Calculated properties

At the r²SCAN+rVV10 level, rhombohedral GeSb2S4 [R3m] (+0.5% [0001] uniaxial strain) shows an E_strained − E_unstrained of 0.048 meV per atom and a stress along the uniaxial loading direction (positive for tension) of 0.134 GPa.
At the GGA-PBEsol level, orthorhombic SnSiO4 [Cmmm] (-0.5% [001] uniaxial strain) shows an E_strained − E_unstrained of 0.312 meV per atom and a stress along the uniaxial loading direction (positive for tension) of -1.884 GPa.
According to MACE-MPA-0 (machine-learned potential), monoclinic Pd3IrSi4 [Pm] (ε = +3% along [001], all other strain components zero) has an E_strained − E_unstrained of 9.849 meV per atom and a stress along the uniaxial loading direction (positive for tension) of 6.835 GPa.
At the DFT-LDA level, tetragonal PbTiO3 [P4mm] (+1.6% uniaxial strain along [110]) shows an E_strained − E_unstrained of 2.287 meV per atom and a stress along the uniaxial loading direction (positive for tension) of 3.879 GPa.